Calculated properties

Al1 In1 Sb2 (R3m, no. 160), (0001)-plane biaxial strain: +1.5% by B3PW91 → theoretical smallest direct gap 1.246 eV
Ga4 In2 P3 Sb3 (P3m1, no. 156), at the lattice parameters of In2Ga4As3Sb3 by r²SCAN+SOC (remark: doubtful: the gap is so narrow that the bands may be crossed or inverted) → theoretical smallest direct gap 0.022 eV